Q: What does r2SCAN give for MnIrCoAl in P4/nmm (+0.8% uniaxial strain along [001])?
A: The net magnetic moment μ is 1.18 μ_B/atom.